compound	symmetry	case	theory	magnetization M [μ_B/atom]
FeTlO₃	R-3c, No. 167	(10-10) biaxial strain, ε = -1%	revTPSS	0.62